DFT-LDA run on La₃SbBiAs (C2/c, no. 15), at 2 GPa finished: volume = 30.9 Å³/atom
MACE-MPA-0+D3(BJ) (machine-learned potential) run on InGa₃AsBi₃ (Amm2, no. 38), -0.5% biaxial strain in the (001) plane finished: volume = 30.6 Å³/atom
PET-OMat-S (machine-learned potential) run on ordered Cd₀.₅Zn₀.₅S₀.₅Se₀.₅ (P4̄m2, no. 115) finished: volume = 24.8 Å³/atom
DFT (PBEsol) run on AgBiO₂ (R3̄m, no. 166) finished: volume = 18.1 Å³/atom